r2SCAN+D3(BJ) predicts that ordered MoSe$_{1.75}$Te$_{0.25}$ [Cm] (+1% uniaxial deformation along [001]) has an atomic volume of 21 Å³ per atom.

DFT-PBEsol predicts that rhombohedral Pb2HfNbO6 [No. 160] has a theoretical electronic band gap of 0.0 eV.